First-principles data

Al substitution for Ni at the (011) TB in MnP-type NiSi, X_Ni substitutional at the GB, distance to GB plane 3.1 Å, one X atom per 0.66 nm²; DFT-r2SCAN (remark: not checked against measurements); energy change on moving the solute from a substitutional site in bulk NiSi to the segregation site -0.03 eV